Computed values

With DFT (r2SCAN), we obtain for Sc4Zn3Al (space group R-3m) an absorption of a small sphere in water (400 to 700 nm) of 16 μm²/μm³ and an absorption of a small sphere in water (700 to 1350 nm) of 4.5 μm²/μm³.
With DFT (r2SCAN), we obtain for Al2GaZn8 (space group C2/m) an absorption of a small sphere in water (400 to 700 nm) of 6.2 μm²/μm³ and an absorption of a small sphere in water (700 to 1350 nm) of 0.41 μm²/μm³.
With DFT (r2SCAN), we obtain for Cu5SbSi (space group P4/mmm) an absorption of a small sphere in water (400 to 700 nm) of 14 μm²/μm³ and an absorption of a small sphere in water (700 to 1350 nm) of 8.5 μm²/μm³.
With r2SCAN+rVV10, we obtain for Ca2SbZn (space group Amm2) an absorption of a small sphere in water (400 to 700 nm) of 15 μm²/μm³ and an absorption of a small sphere in water (700 to 1350 nm) of 7.2 μm²/μm³.
With DFT (r2SCAN), we obtain for Ba5Rh2Au (space group I4/mcm) an absorption of a small sphere in water (400 to 700 nm) of 22 μm²/μm³ and an absorption of a small sphere in water (700 to 1350 nm) of 6.5 μm²/μm³.
Calculations on GaIn2Mg6 (space group C2/m) with DFT (r2SCAN) yield an absorption of a small sphere in water (400 to 700 nm) of 5.2 μm²/μm³ and an absorption of a small sphere in water (700 to 1350 nm) of 1.4 μm²/μm³.
Calculations on Ni3Se2Te4 (space group C2/m) with DFT (r2SCAN) yield an absorption of a small sphere in water (400 to 700 nm) of 17 μm²/μm³ and an absorption of a small sphere in water (700 to 1350 nm) of 4.3 μm²/μm³.
Calculations on GeMg3Rh4 (space group I4/mmm) with DFT (r2SCAN) yield an absorption of a small sphere in water (400 to 700 nm) of 19 μm²/μm³ and an absorption of a small sphere in water (700 to 1350 nm) of 7.1 μm²/μm³.